- gas-phase reaction TiF3(OH) → TiF2(OH) + F: PBE0-D3(BJ) r(Ti-F), leaving ligand, reactant geometry 1.751 Å, Wiberg-Mayer bond order to the leaving group (total) 0.87, relaxed force constant of the dissociating bond 442 N/m, net charge on the dissociating ligand in the undissociated reactant from Bader analysis -0.64 e, electronic dissociation energy to frozen fragments 591 kJ mol⁻¹